At the r²SCAN-L level, VZnBi in I4/mmm shows a volume per atom of 19.4 Å³ per atom.
At the SevenNet-l3i5 (machine-learned potential) level, BaLaTi$_2$O$_6$ in P4/mmm shows a K$_0$ of 161 GPa.
At the DD-RSH-CAM level, Na$_5$NpO$_6$ in C2/m (+2.25% biaxial strain parallel to (100)) shows a computed E$_g$ of 5.64 eV.
According to optB86b-vdW, Ag$_8$CuSn$_3$ in P3m1 (at 1 GPa) (remark: doubtful) has an electronic density of states near the Fermi level (within about 0.4 eV) of 0.359 states/eV per atom.
According to r²SCAN, Hf2MoWO10 in Pm (+1% biaxial strain in the (001) plane) (remark: doubtful) has a reciprocal of the direction-averaged inverse hole effective mass of 2.865 mₑ.
According to GGA-PBEsol, Ni$_2$AuSn in Amm2 has a volume per atom of 14.5 Å³ per atom.
At the PET-OMAD-S (machine-learned potential) level, CuTa$_4$W$_5$ in P4/mmm shows a lowest zone-center optical phonon frequency (negative if imaginary) of 44.01 cm^-1.
According to vdW-DF2, Sr$_3$Mg$_2$Ag$_2$Bi$_4$ in P$\bar{3}$m1 (-2.4% biaxial strain parallel to (0001)) has a ΔE vs. the undeformed cell of 10.01 meV/atom and a mean biaxial stress (tension positive) of -2.062 GPa.
According to MACE-MPA-0+D3(BJ) (machine-learned potential), La$_2$CCl$_2$ in P$\bar{3}$m1 has a Voigt–Reuss–Hill shear modulus of 15.24 GPa, an E$_{VRH}$ of 39.61 GPa, a single-crystal elastic constant C11 of 70.20 GPa, a single-crystal elastic constant C12 of 41.10 GPa, a single-crystal elastic constant C13 of 16.73 GPa and a single-crystal elastic constant C33 of 36.35 GPa.
At the HSE06 level, Nb$_{11}$W in Immm (at 20 GPa) shows a volume per atom of 16.1 Å³ per atom.
At the GGA-PBEsol level, Sr$_4$NbSb$_3$O$_{14}$ in Cm (+1% biaxial strain parallel to (001)) shows a ΔE vs. the undeformed cell of 2.103 meV/atom and a mean biaxial stress (tension positive) of 2.622 GPa.
According to rev-vdW-DF2, Te3As4 in R-3m (-1.5% uniaxial strain along [0001]) has a volume per atom of 25.9 Å³ per atom.